DFT results

[HISS] O vacancy with Mg in place of Hf beside it near the interface of monoclinic HfO2(001) on amorphous SiO2, at a depth of 0.2 Å in monoclinic HfO2 from interface 1 (remark: one site in one model; a metastable level in HSE06; the defect moves or rebonds away from this site; a nearby site is lower; a lower state of another sort isn't counted; involves a charge at which the stack's own anions bond to each other; the same calculation in HSE06 missed its lab check): E(+2/+1) − E_v, m-HfO2 = 3.58 eV